formula  space group  case  method  theoretical band gap [eV]
NiSi3P4  I-42m, no. 121  +2% biaxial strain in the (001) plane, other dimensions held  PBEsol  0.2